PBEsol+DMFT predicts that Zr substituting for Nb (site 1 of 3) in Nb3V2C2N3 [P3m1] (1 in 12) has a largest paramagnetic-state d-shell local moment at long times of 0.238 μ_B and a maximum equal-time d-shell moment of 1.737 μ_B.
PBEsol+DMFT gives the (110) surface of Co5ZrHf4 [P4/mmm] (4.4 Å slab) a largest paramagnetic-state d-shell local moment at long times of 0.119 μ_B, a maximum equal-time d-shell moment of 1.428 μ_B and a quasiparticle mass enhancement 1/Z of 1.179.
PBEsol+DMFT gives Zn4TiZr [F-43m] a largest paramagnetic-state d-shell local moment at long times of 1.135 μ_B and a maximum equal-time d-shell moment of 1.979 μ_B.
PBEsol+DMFT gives substitutional Ge on the Cr site (Ge_Cr) in Ir3Cr [Pm-3m] (substituted fraction x = 1/8) a largest paramagnetic-state d-shell local moment at long times of 1.194 μ_B and a maximum equal-time d-shell moment of 2.342 μ_B.
PBEsol+DMFT gives neutral antisite Ru on the Mn sublattice (Ru_Mn) in RuMn2C6N6 [P-31m] (supercell size: 30 atoms) a largest paramagnetic-state d-shell local moment at long times of 4.848 μ_B and a maximum equal-time d-shell moment of 4.864 μ_B.
PBEsol+DMFT predicts that MnSeF [P3m1] has a largest paramagnetic-state d-shell local moment at long times of 4.495 μ_B and a maximum equal-time d-shell moment of 4.562 μ_B.
PBEsol+DMFT predicts that a nanosheet of CrTa2S6 [C2/m] (number of layers: 1) has a largest paramagnetic-state d-shell local moment at long times of 2.743 μ_B and a maximum equal-time d-shell moment of 3.060 μ_B.
PBEsol+DMFT predicts that Os substituting for Fe (13-fold site) in Fe2Si [P-62m] (1 in 18) has a largest paramagnetic-state d-shell local moment at long times of 1.890 μ_B and a maximum equal-time d-shell moment of 2.326 μ_B.
PBEsol+DMFT gives a neutral Fe-on-Co antisite in FeCoSb4 [P2/m] (24-atom cell) a largest paramagnetic-state d-shell local moment at long times of 0.676 μ_B and a maximum equal-time d-shell moment of 1.744 μ_B.
PBEsol+DMFT predicts that Al5Ni2Pt2Rh [P4/mmm] has a largest paramagnetic-state d-shell local moment at long times of 0.036 μ_B, a maximum equal-time d-shell moment of 1.103 μ_B and a quasiparticle mass enhancement 1/Z of 1.081.
PBEsol+DMFT predicts that Rh2Mn3Se8 [C2/m] (remark: not the ground state) has a largest paramagnetic-state d-shell local moment at long times of 4.382 μ_B and a maximum equal-time d-shell moment of 4.438 μ_B.
PBEsol+DMFT gives a (001) slab of Bi2Ni3Te2 (ca. 12 Å thick, in the ordered crystal's own setting) a largest paramagnetic-state d-shell local moment at long times of 0.063 μ_B, a maximum equal-time d-shell moment of 0.979 μ_B and a quasiparticle mass enhancement 1/Z of 1.212.